Q: What does PBEsol give for a neutral Ge vacancy (site 3 of 5) in SiGe5N8 [Pm] (28-atom cell, from the pure elements)?
A: The E$_{form}$ is 9.42 eV.

Task: estimate the PBEsol result for the (100) surface of Co3Pd4 [C2/m] (15.7 Å film) (remark: doubtful: it includes the strain energy of another functional's geometry).
Answer: E$_{surf}$ 2.10 J/m2

Task: estimate the PBE result for a (0001) slab of Fe6 Ge4 Li1 [R$\bar{3}$m, #166] (12.7 Å thick film) (remark: not the ground state).
Answer: D(E$_F$) 0.715 states/eV per atom, electron spin polarization in an energy window around E$_F$ -66.28 % and highest spin moment of any atom 1.924 μ_B

Task: estimate the r²SCAN+D3(BJ) result for an atomically thin sheet of CdI2-type MgBr$_2$ (thickness of 2 layers).
Answer: calculated min. direct gap 5.552 eV
Experiment gives bulk MgBr2 (P-3m1) a band gap of 8.2 eV.

Q: What does r²SCAN+D3(BJ)-ATM+SOC give for Hf1 Si2 Ti1 [Pmc2$_1$, #26]?
A: The near-Fermi-level density of states (DOS, window half-width ≈ 0.2 eV) is 0.251 states/eV per atom.

Task: estimate the MACE-MPA-0 (machine-learned potential) result for Bi substituting for Zn (site 3 of 3) in Mg2Zn3Te5 [Cm] (1 in 9).
Answer: substitutional energy 1.54 eV

Task: estimate the HSE06 result for the (110) surface of Ca3CdO4 [P4/mmm] (11.9 Å film).
Answer: calculated band gap E$_g$ 3.25 eV

Task: estimate the PBE result for a (100) slab of marcasite-type CuSe$_2$ (5.1 Å thick film).
Answer: E$_{vac}$ − E$_F$ 5.08 eV

Q: What does rSCAN give for LaYO3 [P3m1] (under -1.2% of biaxial strain in the (0001) plane)?
A: The calculated largest eigenvalue gap in the neighborhood of the Fermi level is 4.516 eV and the calculated HOMO-LUMO gap is 4.516 eV.

Task: estimate the PET-OMat-S (machine-learned potential) result for a neutral nitrogen vacancy defect in rock-salt ZrN [Fm$\bar{3}$m, #225] (32-atom host supercell, Zr-rich regime).
Answer: E$_{form}$ -0.31 eV

Task: estimate the PBEsol result for a (100) slab of Ag1 Cu1 S1 [Cmcm, #63] (5.9 Å thick film).
Answer: mean NN distance 2.261 angstrom, geometric slab thickness excluding atomic radii 4.484 angstrom and shortest interatomic distance d$_{min}$ 2.149 angstrom

Task: estimate the LDA result for a (0001) slab of In1 O3 Sc1 [R$\bar{3}$, #148] (4.7 Å thick film).
Answer: electron affinity χ 3.50 eV